Relaxed structures from a DFT study of P substituting for Ti at the coincidence interface of C54 TiSi2(001) with N-terminated TiN(111)

They can include metastable forms and reference structures, such as a clean host or a free molecule. Learned potentials proposed many of the starting structures, and made any amorphous part.

A periodic cell (N76PSi80Ti96), relaxed in r2SCAN with the first 59 atoms held:
253
Lattice="11.873 4.1324 0 2.3153 12.3972 0 0.3063 0.0938 21.0042" pbc="T T T"
Ti 1.578 0.713 17.341
Ti 7.681 5.336 17.333
Ti 9.275 7.725 17.336
Ti 6.421 7.929 17.324
Ti 3.5 8.15 17.324
Ti 5.175 10.5 17.3
Ti 6.746 12.921 17.267
Ti 6.043 2.951 17.36
Ti 3.167 3.127 17.389
Ti 10.599 5.1 17.385
Ti 4.798 5.538 17.368
Ti 1.856 5.755 17.435
Ti 12.162 7.48 17.368
Ti 10.864 10.109 17.398
Ti 7.993 10.312 17.367
Ti 2.295 10.737 17.427
Ti 12.488 12.507 17.434
Ti 9.603 12.75 17.401
Ti 11.27 15.127 17.386
N 4.554 2.164 18.408
N 10.671 6.753 18.432
N 7.794 7.007 18.414
N 2.052 7.411 18.446
N 1.678 2.338 18.463
N 6.182 4.607 18.523
N 6.521 9.55 18.486
N 5.36 12.186 18.52
N 9.073 4.479 18.644
N 9.327 9.389 18.632
N 3.772 9.729 18.599
N 10.901 11.841 18.568
N 8.017 12.063 18.587
N 9.78 14.42 18.577
N 14.333 16.489 18.624
N 12.162 9.112 18.674
N 12.675 14.261 18.685
N 3.288 4.793 19.037
N 4.884 7.175 19.005
Ti 4.228 11.303 19.947
Si 6.691 12.444 19.869
Si 4.202 8.616 19.964
Ti 9.151 11.1 19.983
Si 9.044 5.598 20.117
Ti 6.818 7.095 20.14
Ti 11.35 15.359 20.13
Si 1.913 1.937 20.195
Ti 4.386 2.995 20.168
Si 6.701 4.378 20.225
Si 4.327 5.831 20.167
Ti 11.506 7.205 20.189
Si 9.211 8.439 20.199
Si 6.61 9.917 20.213
Si 9.079 14.273 20.209
Si 11.72 4.642 20.271
Ti 1.909 7.104 20.342
Si 11.635 9.757 20.302
Si 11.436 12.152 20.262
Si 13.279 13.705 20.264
Si 2.072 4.324 20.4
Ti 2.805 9.072 1.194
Ti 7.6 9.069 1.244
Si 7.57 11.82 1.196
Ti 5.257 13.26 1.167
Ti 5.243 5.006 1.3
Ti 9.992 4.96 1.282
Si 5.204 7.725 1.304
Si 9.986 10.436 1.328
Si 5.222 10.577 1.265
Si 2.775 11.787 1.271
Ti 9.956 13.208 1.259
Si 12.36 14.69 1.325
Si 0.565 2.276 1.41
Si 5.287 2.27 1.378
Si 2.9 3.601 1.392
Si 7.567 3.564 1.361
Si 2.942 6.337 1.354
Si 7.697 6.374 1.37
Si 9.953 7.661 1.381
Ti 12.41 9.093 1.456
Si 12.293 11.768 1.494
Si 7.695 10.501 3.34
Ti 0.523 0.816 3.438
Si 2.909 2.22 3.423
Si 2.848 7.711 3.43
Ti 5.262 9.135 3.405
Si 2.917 10.496 3.402
Si 5.176 11.875 3.354
Ti 7.602 13.213 3.411
Si 5.189 3.584 3.474
Si 9.951 3.58 3.475
Ti 2.874 4.981 3.509
Ti 7.619 4.963 3.506
Si 5.305 6.418 3.463
Si 10.037 6.36 3.473
Si 7.621 7.701 3.474
Ti 10.041 9.081 3.483
Si 10.012 11.804 3.465
Ti 12.358 13.261 3.466
Si 9.994 14.621 3.463
Si 12.341 7.678 3.55
Si 12.445 10.513 3.558
Ti 6.479 11.224 5.439
Si 4.035 1.445 5.512
Si 11.15 5.51 5.547
Si 1.871 8.635 5.501
Si 4.064 9.841 5.531
Si 8.834 9.836 5.539
Si 8.844 12.548 5.543
Si 4.108 12.584 5.527
Ti 1.707 2.866 5.647
Ti 6.413 2.94 5.615
Si 8.864 4.295 5.624
Si 4.117 4.487 5.632
Si 1.602 5.494 5.639
Si 6.386 5.636 5.642
Ti 4.085 7.153 5.646
Si 6.508 8.507 5.565
Si 11.175 13.914 5.614
Ti 13.565 15.306 5.606
Ti 8.856 7.027 5.673
Si 11.241 8.511 5.653
Ti 11.256 11.136 5.712
Si 1.725 7.269 7.416
Si 4.269 2.896 7.48
Si 11.039 6.892 7.502
Si 8.415 8.596 7.597
Si 6.42 9.986 7.632
Ti 4.042 11.249 7.649
Si 6.263 12.498 7.606
Si 9.067 13.85 7.591
Si 11.275 4.21 7.728
Ti 6.386 7.081 7.721
Si 8.676 5.54 7.841
Si 3.775 5.949 7.816
Ti 8.834 11.112 7.799
Si 11.107 12.679 7.756
Ti 11.145 15.328 7.79
Si 1.826 4.063 7.871
Si 6.521 4.407 7.889
Si 4.423 8.684 7.87
Si 13.451 14.046 7.894
Si 1.916 1.488 8.001
Si 11.503 10.369 8.33
P 7.812 12.917 9.112
Si 9.877 8.983 9.433
Si 8.099 7.018 9.563
Si 3.298 9.796 9.559
Ti 1.894 5.794 9.826
Ti 12.107 7.571 9.918
Si 5.789 8.197 9.89
Ti 6.076 2.841 10.009
Ti 3.155 3.048 9.965
Ti 10.453 5.097 9.957
Ti 4.98 5.522 9.997
Si 3.905 12.288 9.951
Ti 12.428 12.479 10.022
Si 7.961 10.469 10.222
Si 11.24 15.124 10.283
N 6.557 9.511 10.891
N 12.009 4.196 11.01
N 3.342 4.822 11.01
N 10.694 6.727 11.111
N 4.99 7.225 11.125
N 1.974 7.43 11.07
N 12.325 9.142 11.132
N 9.292 9.454 11.069
N 4.556 2.224 11.17
N 1.672 2.472 11.161
N 9.096 4.283 11.196
N 6.213 4.553 11.17
N 5.134 12.203 11.188
N 12.509 14.182 11.184
N 9.809 14.432 11.203
N 7.843 6.976 11.259
N 3.581 9.786 11.262
N 8.071 11.831 11.32
N 11.039 11.804 11.253
Ti 3.069 1.502 12.32
Ti 12.124 5.856 12.343
Ti 9.252 6.028 12.34
Ti 3.351 6.505 12.266
Ti 10.816 8.408 12.32
Ti 12.376 10.761 12.346
Ti 8.213 13.61 12.331
Ti 7.525 3.712 12.425
Ti 4.665 3.904 12.403
Ti 1.868 4.127 12.352
Ti 6.327 6.206 12.397
Ti 7.902 8.625 12.424
Ti 4.974 8.86 12.408
Ti 2.081 9.036 12.351
Ti 9.599 11.072 12.375
Ti 6.492 11.299 12.351
Ti 3.684 11.47 12.436
Ti 11.066 13.415 12.445
Ti 12.808 15.781 12.445
N 1.554 0.761 13.638
N 6.051 2.918 13.616
N 3.168 3.152 13.633
N 10.593 5.096 13.613
N 4.782 5.549 13.62
N 1.915 5.769 13.627
N 12.183 7.517 13.597
N 9.304 7.703 13.607
N 6.396 7.918 13.611
N 3.499 8.123 13.608
N 10.892 10.082 13.634
N 7.998 10.294 13.609
N 5.107 10.512 13.622
N 9.607 12.702 13.648
N 6.731 12.927 13.6
N 7.71 5.322 13.652
N 2.243 10.712 13.667
N 12.498 12.476 13.653
N 11.269 15.103 13.672
Ti 7.773 6.97 14.843
Ti 4.915 7.182 14.849
Ti 8.136 11.942 14.832
Ti 5.233 12.183 14.835
Ti 4.552 2.218 14.853
Ti 1.664 2.431 14.878
Ti 11.917 4.152 14.917
Ti 9.073 4.37 14.881
Ti 6.175 4.58 14.926
Ti 3.292 4.828 14.889
Ti 10.663 6.764 14.866
Ti 2.028 7.396 14.925
Ti 12.281 9.167 14.872
Ti 9.405 9.379 14.875
Ti 6.505 9.58 14.869
Ti 3.625 9.814 14.862
Ti 11.017 11.764 14.929
Ti 12.651 14.156 14.917
Ti 9.76 14.38 14.881
N 3.05 1.489 16.078
N 7.571 3.643 16.125
N 4.66 3.879 16.128
N 1.796 4.096 16.135
N 12.062 5.82 16.113
N 9.186 6.042 16.122
N 6.271 6.248 16.116
N 3.4 6.465 16.149
N 10.789 8.451 16.114
N 7.891 8.649 16.081
N 5.015 8.84 16.079
N 9.498 11.054 16.148
N 6.637 11.249 16.055
N 3.762 11.458 16.128
N 8.255 13.665 16.081
N 2.129 9.072 16.154
N 12.394 10.824 16.169
N 11.127 13.445 16.156
N 12.767 15.817 16.157

A periodic cell (N76PSi80Ti96), relaxed in r2SCAN with the first 59 atoms held:
253
Lattice="11.873 4.1324 0 2.3153 12.3972 0 0.3063 0.0938 21.0042" pbc="T T T"
Ti 1.578 0.713 17.341
Ti 7.681 5.336 17.333
Ti 9.275 7.725 17.336
Ti 6.421 7.929 17.324
Ti 3.5 8.15 17.324
Ti 5.175 10.5 17.3
Ti 6.746 12.921 17.267
Ti 6.043 2.951 17.36
Ti 3.167 3.127 17.389
Ti 10.599 5.1 17.385
Ti 4.798 5.538 17.368
Ti 1.856 5.755 17.435
Ti 12.162 7.48 17.368
Ti 10.864 10.109 17.398
Ti 7.993 10.312 17.367
Ti 2.295 10.737 17.427
Ti 12.488 12.507 17.434
Ti 9.603 12.75 17.401
Ti 11.27 15.127 17.386
N 4.554 2.164 18.408
N 10.671 6.753 18.432
N 7.794 7.007 18.414
N 2.052 7.411 18.446
N 1.678 2.338 18.463
N 6.182 4.607 18.523
N 6.521 9.55 18.486
N 5.36 12.186 18.52
N 9.073 4.479 18.644
N 9.327 9.389 18.632
N 3.772 9.729 18.599
N 10.901 11.841 18.568
N 8.017 12.063 18.587
N 9.78 14.42 18.577
N 14.333 16.489 18.624
N 12.162 9.112 18.674
N 12.675 14.261 18.685
N 3.288 4.793 19.037
N 4.884 7.175 19.005
Ti 4.228 11.303 19.947
Si 6.691 12.444 19.869
Si 4.202 8.616 19.964
Ti 9.151 11.1 19.983
Si 9.044 5.598 20.117
Ti 6.818 7.095 20.14
Ti 11.35 15.359 20.13
Si 1.913 1.937 20.195
Ti 4.386 2.995 20.168
Si 6.701 4.378 20.225
Si 4.327 5.831 20.167
Ti 11.506 7.205 20.189
Si 9.211 8.439 20.199
Si 6.61 9.917 20.213
Si 9.079 14.273 20.209
Si 11.72 4.642 20.271
Ti 1.909 7.104 20.342
Si 11.635 9.757 20.302
Si 11.436 12.152 20.262
Si 13.279 13.705 20.264
Si 2.072 4.324 20.4
Ti 2.791 9.036 1.202
Ti 7.585 9.035 1.245
Si 7.559 11.786 1.204
Ti 5.24 13.226 1.172
Ti 9.981 4.922 1.283
Ti 5.227 4.969 1.297
Si 5.19 7.693 1.294
Si 9.978 10.4 1.343
Si 5.206 10.545 1.263
Si 2.759 11.752 1.273
Ti 9.939 13.169 1.26
Si 12.348 14.653 1.331
Si 0.557 2.238 1.419
Si 5.272 2.214 1.37
Si 7.556 3.524 1.354
Si 2.887 3.563 1.391
Si 2.924 6.303 1.362
Si 7.686 6.334 1.36
Si 9.943 7.624 1.386
Ti 12.396 9.056 1.462
Si 12.279 11.731 1.5
Si 7.666 10.458 3.344
Si 2.913 2.176 3.437
Si 5.227 3.522 3.448
Ti 5.246 9.083 3.389
Si 2.911 10.443 3.421
Si 5.17 11.826 3.36
Ti 7.605 13.168 3.422
Ti 0.526 0.767 3.453
Si 9.953 3.529 3.479
Ti 2.869 4.927 3.508
Ti 7.626 4.92 3.491
Si 10.046 6.311 3.479
Si 5.269 6.365 3.457
Si 7.62 7.647 3.456
Si 2.835 7.661 3.457
Ti 10.029 9.03 3.5
Si 9.987 11.758 3.481
Ti 12.348 13.216 3.48
Si 10.005 14.582 3.452
Si 12.341 7.631 3.564
Si 12.417 10.47 3.573
Si 6.465 8.39 5.513
Si 1.822 8.545 5.53
Si 4.049 9.723 5.549
Si 8.792 9.789 5.529
Ti 6.439 11.127 5.458
Si 6.292 13.714 5.503
Ti 6.424 2.819 5.607
Si 8.866 4.223 5.617
Si 4.15 4.279 5.574
Si 11.156 5.449 5.562
Si 1.606 5.478 5.636
Si 6.366 5.587 5.577
Si 4.097 12.5 5.557
Si 8.84 12.52 5.588
Si 11.129 13.838 5.642
Ti 13.548 15.238 5.617
Ti 1.704 2.8 5.666
Ti 4.028 6.997 5.704
Ti 8.856 6.959 5.671
Si 11.24 8.456 5.672
Ti 11.203 11.07 5.739
Si 4.376 2.639 7.515
Si 11.057 6.815 7.526
Si 1.788 7.237 7.504
Si 6.345 9.763 7.537
Si 6.721 4.293 7.645
Si 8.455 8.55 7.595
Si 11.288 4.141 7.746
Si 3.481 5.344 7.683
Ti 6.454 7.011 7.715
Ti 8.752 11.056 7.722
Ti 4.053 11.153 7.664
Si 6.432 12.219 7.797
Si 11.037 12.595 7.777
Si 8.81 13.787 7.798
Ti 11.153 15.237 7.817
Si 1.487 3.96 7.919
Si 8.755 5.505 7.863
Si 4.346 8.49 7.937
Si 13.458 13.983 7.866
Si 2.176 1.431 7.994
Si 11.474 10.248 8.322
P 5.253 5.228 9.017
Si 9.63 9.311 9.517
Si 8.182 7.045 9.561
Si 3.254 9.738 9.578
Si 7.416 10.825 9.84
Ti 1.824 5.803 9.9
Si 3.91 12.278 9.929
Ti 12.551 12.547 9.898
Ti 6.058 3.067 10.033
Ti 3.162 3.222 9.96
Ti 10.483 5.114 9.953
Ti 12.075 7.585 10.007
Si 5.826 8.066 9.953
Ti 9.649 12.685 9.989
Si 11.329 15.147 10.276
N 6.541 9.545 10.802
N 12.027 4.209 11.012
N 4.556 2.281 11.073
N 1.664 2.518 11.133
N 3.227 4.855 11.128
N 10.669 6.735 11.147
N 1.99 7.426 11.107
N 8.082 11.928 11.089
N 9.813 14.433 11.124
N 9.114 4.291 11.207
N 7.826 6.984 11.24
N 4.989 7.291 11.24
N 12.291 9.167 11.164
N 9.391 9.388 11.237
N 10.999 11.842 11.166
N 5.143 12.222 11.176
N 12.538 14.201 11.212
N 6.222 4.564 11.31
N 3.596 9.806 11.273
Ti 3.379 6.517 12.242
Ti 3.071 1.536 12.269
Ti 12.314 10.841 12.322
Ti 6.56 11.339 12.333
Ti 8.18 13.687 12.297
Ti 7.569 3.66 12.45
Ti 4.633 3.954 12.378
Ti 1.786 4.123 12.442
Ti 12.121 5.856 12.357
Ti 9.235 6.026 12.355
Ti 6.299 6.2 12.354
Ti 10.798 8.416 12.35
Ti 7.913 8.659 12.371
Ti 4.974 8.916 12.421
Ti 2.093 9.055 12.354
Ti 9.528 11.053 12.368
Ti 3.707 11.497 12.433
Ti 11.08 13.442 12.476
Ti 12.838 15.815 12.451
N 1.565 0.777 13.633
N 6.044 2.931 13.622
N 3.167 3.16 13.623
N 10.594 5.105 13.624
N 7.696 5.325 13.637
N 4.777 5.569 13.615
N 1.901 5.792 13.618
N 12.167 7.517 13.635
N 9.283 7.713 13.615
N 6.406 7.94 13.604
N 3.505 8.147 13.606
N 10.883 10.105 13.642
N 7.994 10.331 13.578
N 5.133 10.559 13.617
N 12.492 12.486 13.648
N 9.595 12.723 13.628
N 6.725 12.956 13.584
N 2.258 10.723 13.668
N 11.278 15.11 13.686
Ti 4.549 2.227 14.844
Ti 4.912 7.201 14.838
Ti 8.136 11.976 14.824
Ti 5.236 12.199 14.828
Ti 1.67 2.441 14.878
Ti 11.921 4.153 14.926
Ti 9.072 4.376 14.886
Ti 6.176 4.593 14.912
Ti 3.302 4.833 14.892
Ti 10.675 6.769 14.864
Ti 7.766 6.983 14.858
Ti 2.028 7.403 14.914
Ti 12.278 9.175 14.899
Ti 9.385 9.398 14.863
Ti 6.519 9.603 14.864
Ti 3.635 9.831 14.868
Ti 11.013 11.774 14.937
Ti 12.639 14.164 14.904
Ti 9.757 14.381 14.897
N 3.056 1.494 16.081
N 7.57 3.649 16.125
N 4.661 3.881 16.125
N 1.794 4.103 16.136
N 12.064 5.822 16.118
N 9.185 6.045 16.122
N 6.268 6.252 16.115
N 3.399 6.472 16.146
N 10.779 8.459 16.114
N 7.888 8.655 16.083
N 5.019 8.847 16.075
N 9.494 11.061 16.146
N 6.64 11.261 16.052
N 3.767 11.466 16.129
N 8.251 13.673 16.081
N 2.132 9.079 16.152
N 12.392 10.833 16.169
N 11.127 13.45 16.159
N 12.771 15.818 16.161

A periodic cell (N76PSi80Ti96), relaxed in r2SCAN with the first 59 atoms held:
253
Lattice="11.873 4.1324 0 2.3153 12.3972 0 0.3063 0.0938 21.0042" pbc="T T T"
Ti 1.578 0.713 17.341
Ti 7.681 5.336 17.333
Ti 9.275 7.725 17.336
Ti 6.421 7.929 17.324
Ti 3.5 8.15 17.324
Ti 5.175 10.5 17.3
Ti 6.746 12.921 17.267
Ti 6.043 2.951 17.36
Ti 3.167 3.127 17.389
Ti 10.599 5.1 17.385
Ti 4.798 5.538 17.368
Ti 1.856 5.755 17.435
Ti 12.162 7.48 17.368
Ti 10.864 10.109 17.398
Ti 7.993 10.312 17.367
Ti 2.295 10.737 17.427
Ti 12.488 12.507 17.434
Ti 9.603 12.75 17.401
Ti 11.27 15.127 17.386
N 4.554 2.164 18.408
N 10.671 6.753 18.432
N 7.794 7.007 18.414
N 2.052 7.411 18.446
N 1.678 2.338 18.463
N 6.182 4.607 18.523
N 6.521 9.55 18.486
N 5.36 12.186 18.52
N 9.073 4.479 18.644
N 9.327 9.389 18.632
N 3.772 9.729 18.599
N 10.901 11.841 18.568
N 8.017 12.063 18.587
N 9.78 14.42 18.577
N 14.333 16.489 18.624
N 12.162 9.112 18.674
N 12.675 14.261 18.685
N 3.288 4.793 19.037
N 4.884 7.175 19.005
Ti 4.228 11.303 19.947
Si 6.691 12.444 19.869
Si 4.202 8.616 19.964
Ti 9.151 11.1 19.983
Si 9.044 5.598 20.117
Ti 6.818 7.095 20.14
Ti 11.35 15.359 20.13
Si 1.913 1.937 20.195
Ti 4.386 2.995 20.168
Si 6.701 4.378 20.225
Si 4.327 5.831 20.167
Ti 11.506 7.205 20.189
Si 9.211 8.439 20.199
Si 6.61 9.917 20.213
Si 9.079 14.273 20.209
Si 11.72 4.642 20.271
Ti 1.909 7.104 20.342
Si 11.635 9.757 20.302
Si 11.436 12.152 20.262
Si 13.279 13.705 20.264
Si 2.072 4.324 20.4
Ti 2.789 9.056 1.193
Ti 7.587 9.055 1.246
Si 7.555 11.809 1.186
Ti 5.239 13.247 1.166
Ti 9.978 4.945 1.277
Ti 5.229 4.994 1.3
Si 5.189 7.705 1.311
Si 9.978 10.432 1.344
Si 5.201 10.557 1.266
Si 2.753 11.765 1.264
Ti 9.936 13.195 1.264
Si 12.338 14.666 1.338
Si 0.55 2.269 1.402
Si 5.269 2.261 1.381
Si 7.554 3.545 1.368
Si 2.89 3.597 1.392
Si 2.928 6.329 1.368
Si 7.685 6.361 1.37
Si 9.94 7.661 1.377
Ti 12.397 9.094 1.454
Si 12.275 11.769 1.504
Si 7.645 10.495 3.331
Ti 0.479 0.798 3.419
Si 2.874 2.195 3.414
Si 2.801 7.703 3.444
Ti 5.223 9.112 3.414
Si 2.877 10.474 3.401
Si 5.14 11.864 3.352
Ti 7.557 13.197 3.402
Si 5.163 3.568 3.48
Si 9.905 3.57 3.474
Ti 2.851 4.97 3.52
Ti 7.585 4.952 3.51
Si 5.269 6.384 3.48
Si 10.003 6.354 3.459
Si 7.579 7.682 3.474
Si 12.316 7.668 3.515
Ti 10.005 9.068 3.502
Si 9.957 11.8 3.471
Ti 12.318 13.242 3.506
Si 9.953 14.606 3.488
Si 12.408 10.505 3.582
Ti 6.423 11.21 5.434
Si 4.021 1.589 5.503
Si 11.078 5.463 5.503
Si 4.001 9.809 5.532
Si 8.759 9.855 5.497
Si 4.042 12.58 5.511
Ti 1.621 2.873 5.613
Si 8.803 4.28 5.633
Si 1.591 5.508 5.637
Ti 4.059 7.136 5.64
Si 6.46 8.464 5.567
Si 1.822 8.567 5.578
Si 8.736 12.575 5.56
Ti 13.512 15.261 5.582
Ti 6.375 2.956 5.675
Si 3.995 4.271 5.72
Si 6.332 5.599 5.652
Ti 8.831 7.01 5.653
Si 11.235 8.467 5.675
Ti 11.161 11.095 5.737
Si 11.12 13.873 5.662
Si 11.092 6.837 7.485
Si 1.451 7.198 7.53
Si 8.259 8.642 7.506
Si 6.104 12.636 7.464
Ti 3.98 11.251 7.641
Si 9.012 13.833 7.614
Si 11.223 4.174 7.694
Ti 6.379 7.034 7.727
Si 6.337 10.157 7.718
Ti 8.781 11.094 7.713
Si 2.292 3.92 7.823
Si 3.732 6.047 7.85
Si 11.063 12.505 7.847
Ti 11.161 15.277 7.789
Si 1.682 1.486 7.934
Si 4.725 3.295 7.941
Si 8.793 5.602 7.853
Si 4.44 8.678 7.857
Si 13.429 14.057 7.876
Si 6.721 4.459 7.951
Si 11.374 9.669 8.062
P 7.311 13.596 9.067
Si 9.542 9.235 9.503
Si 3.253 9.732 9.545
Si 8.182 7.12 9.552
Ti 1.914 5.739 9.839
Ti 10.486 5.101 9.945
Ti 12.191 7.508 9.915
Si 5.823 8.148 9.879
Si 7.517 10.754 9.904
Ti 3.238 2.944 10.037
Ti 5.027 5.425 10.009
Si 3.901 12.241 9.961
Ti 12.529 12.591 9.966
Ti 9.586 12.775 9.992
Si 11.201 15.15 10.276
N 6.576 9.519 10.833
N 12.018 4.182 11.019
N 3.366 4.785 11.002
N 10.733 6.739 11.088
N 5.008 7.203 11.111
N 2.001 7.402 11.068
N 12.346 9.123 11.11
N 11.007 11.831 11.144
N 1.689 2.454 11.172
N 9.104 4.296 11.188
N 7.86 6.989 11.247
N 9.436 9.374 11.236
N 3.609 9.784 11.244
N 8.112 11.865 11.184
N 5.151 12.197 11.186
N 12.527 14.206 11.184
N 9.822 14.41 11.192
N 4.524 2.205 11.346
N 6.211 4.607 11.257
Ti 9.266 6.029 12.322
Ti 3.374 6.49 12.252
Ti 10.858 8.399 12.303
Ti 2.106 9.029 12.341
Ti 12.348 10.803 12.284
Ti 8.199 13.682 12.343
Ti 3.024 1.458 12.385
Ti 7.508 3.686 12.398
Ti 4.686 3.889 12.38
Ti 1.882 4.125 12.371
Ti 12.125 5.834 12.362
Ti 6.367 6.257 12.415
Ti 7.949 8.653 12.393
Ti 4.984 8.856 12.391
Ti 9.573 11.044 12.362
Ti 6.564 11.313 12.361
Ti 3.706 11.448 12.438
Ti 12.814 15.779 12.433
Ti 11.12 13.417 12.493
N 6.061 2.929 13.638
N 10.592 5.091 13.616
N 7.715 5.316 13.631
N 4.785 5.553 13.619
N 1.915 5.773 13.608
N 12.198 7.507 13.611
N 9.317 7.706 13.604
N 6.411 7.933 13.602
N 3.512 8.125 13.597
N 10.911 10.085 13.63
N 8.019 10.316 13.593
N 5.132 10.516 13.61
N 12.515 12.46 13.643
N 9.621 12.707 13.642
N 6.743 12.926 13.621
N 1.548 0.745 13.663
N 3.171 3.158 13.656
N 2.251 10.709 13.661
N 11.278 15.101 13.665
Ti 7.776 6.972 14.844
Ti 4.917 7.199 14.848
Ti 8.149 11.952 14.837
Ti 5.24 12.184 14.838
Ti 4.558 2.219 14.851
Ti 1.662 2.435 14.896
Ti 11.929 4.151 14.915
Ti 9.068 4.372 14.866
Ti 6.174 4.59 14.916
Ti 3.302 4.832 14.911
Ti 10.668 6.761 14.869
Ti 2.031 7.394 14.899
Ti 12.293 9.158 14.876
Ti 9.409 9.382 14.866
Ti 6.513 9.571 14.852
Ti 3.635 9.817 14.867
Ti 11.026 11.762 14.931
Ti 12.655 14.148 14.908
Ti 9.777 14.381 14.889
N 3.057 1.487 16.083
N 7.572 3.648 16.122
N 4.665 3.879 16.13
N 1.799 4.099 16.138
N 12.061 5.817 16.117
N 9.188 6.041 16.119
N 6.273 6.252 16.114
N 3.402 6.471 16.148
N 10.791 8.453 16.11
N 7.894 8.652 16.082
N 5.021 8.844 16.081
N 9.502 11.053 16.148
N 6.642 11.247 16.054
N 3.764 11.456 16.129
N 8.26 13.667 16.083
N 2.135 9.071 16.152
N 12.399 10.822 16.167
N 11.132 13.444 16.156
N 12.768 15.815 16.153
